DFT (PBEsol) run on hydroxylated α-Al₂O₃(0001) with a bridging OH density of 15.3 nm⁻², band of the bend of OH bonded to two Al (the higher in wavenumber of 2 such; 5 modes per cell) at the reacting site before the step O-H* + Ru(EtCp)2 → O-Ru(EtCp)* + EtCpH, 1.4 nm² per periodic cell (remark: not checked against measurements; rough, from few k-points) finished: IR intensity per cell summed over both in-plane directions = 800 km/mol
r2SCAN ΔSCF on r2SCAN+rVV10 geometries run on clean TiN(100) slab, Br atom (bonded to Ti of the surface; one of 2 alike) of reacted Br2 (split into 2 × Br (on Ti)), adsorption density 0.86 nm⁻² (remark: its lab check passed, but had no case like this; other products may be lower) finished: Br 3d5/2 BE (vs. E_F, one-point calibration to experiment) = 68.37 eV